First-principles data

[LDA] trigonal W2TiMoTe8 (P3m1), Sb_Te center (site 8 of 8), 1-in-24 replacement: density of states within about 0.4 eV of the Fermi level = 0.380 states/eV per atom
[AM05] monoclinic LaPdPt3Al3 (P2/m): density of states within about 0.4 eV of the Fermi level = 0.392 states/eV per atom
[HSE06] tetragonal TiIr2Ga (I4/mmm), B_i⁰ center, 32-atom host supercell: density of states within about 0.4 eV of the Fermi level = 0.195 states/eV per atom
[r2SCAN] rhombohedral Ti7C2N5 (R-3m): density of states within about 0.4 eV of the Fermi level = 0.357 states/eV per atom
[HSE06] tetragonal Ru2Al3 (I4/mmm), Sb_Ru center, 1-in-10 replacement (remark: doubtful: the average over energy may be far from the value at the Fermi level itself, and can even change the other way): density of states within about 0.4 eV of the Fermi level = 0.219 states/eV per atom
[r2SCAN] Ca2Zn4InGa3 (P-4m2), Sn substituting for In, 1 in 4: density of states within about 0.4 eV of the Fermi level = 0.308 states/eV per atom
[r2SCAN] Ti4InAg5Al6 (Fmmm): density of states within about 0.4 eV of the Fermi level = 0.560 states/eV per atom, energy of mixing from Ti2Ag3Al3 and Ti2In3Al3 in the Pmmm structure = -48.15 meV/atom
[HSEsol] tetragonal MgY2Rh (P4/mmm), Ca_Mg center, 1-in-8 replacement: density of states within about 0.4 eV of the Fermi level = 0.585 states/eV per atom
[r2SCAN] delta-Ni2Al3 (P-3m1): density of states within about 0.4 eV of the Fermi level = 0.267 states/eV per atom
[SOGGA] Pt2CuAl2 (P4/mbm), Au substituting for Pt, 1 in 12: density of states within about 0.4 eV of the Fermi level = 0.260 states/eV per atom
[r2SCAN] orthorhombic Y2Pd3AgAl4 (C222): density of states within about 0.4 eV of the Fermi level = 0.563 states/eV per atom
[PBEsol] cubic NbCr4Ga (F-43m), Sn_Ga center, 1-in-4 replacement: density of states within about 0.4 eV of the Fermi level = 0.638 states/eV per atom
[r2SCAN] Y3NiLi2Al3 (P-62m): density of states within about 0.4 eV of the Fermi level = 0.747 states/eV per atom
[HSE06] RhPt3Al4 (R3), Zn substituting for Al (next to 6 Al, 5 Pt and 2 Rh), 1 in 16: density of states within about 0.4 eV of the Fermi level = 0.369 states/eV per atom
[PBEsol] tetragonal Rh2CoAl3 (P4/mmm), V_Co⁰ center, 24-atom host supercell: density of states within about 0.4 eV of the Fermi level = 0.342 states/eV per atom, spin polarisation near the Fermi level = -0.04 %, net spin moment of the cell = 0.674 μB, largest spin moment on one atom = 0.230 μB
[optB86b-vdW] La8Ge5Sb (I-4), neutral Ge vacancy (site 2 of 2), 28-atom cell: density of states within about 0.4 eV of the Fermi level = 0.849 states/eV per atom
[HSE06] tetragonal YRh4CuGa2 (P4/mmm), Sn_Ga center (14-fold site), 1-in-8 replacement: density of states within about 0.4 eV of the Fermi level = 0.287 states/eV per atom
[r2SCAN] tetragonal Pd5HgP (P4/mmm), V_Pd⁰ center (12-fold site), 28-atom host supercell: density of states within about 0.4 eV of the Fermi level = 0.380 states/eV per atom
[PBEsol] CsCl-type PdIn, Mo_Pd center, 1-in-16 replacement: density of states within about 0.4 eV of the Fermi level = 0.364 states/eV per atom
[r2SCAN] cubic MnNiSn (F-43m), Co_Ni center, 1-in-8 replacement: density of states within about 0.4 eV of the Fermi level = 0.622 states/eV per atom, spin polarisation near the Fermi level = -15.92 %, net spin moment of the cell = 29.59 μB, largest spin moment on one atom = 3.782 μB
[r2SCAN] Rh6PtGa (C2/m), neutral Ga-on-Rh antisite (next to 2 Ga, 2 Pt and 8 Rh), 32-atom cell: density of states within about 0.4 eV of the Fermi level = 1.085 states/eV per atom
[HSE06] W2Ir5Pt (Amm2), neutral W vacancy (site 2 of 2), 32-atom cell: density of states within about 0.4 eV of the Fermi level = 0.429 states/eV per atom
[r2SCAN] cubic Fe11Si5 (Pm-3m): density of states within about 0.4 eV of the Fermi level = 0.706 states/eV per atom, spin polarisation near the Fermi level = -7.48 %, largest spin moment on one atom = 2.773 μB
[vdW-DF-C09] monoclinic Ru3CuAl8 (C2/m): density of states within about 0.4 eV of the Fermi level = 0.254 states/eV per atom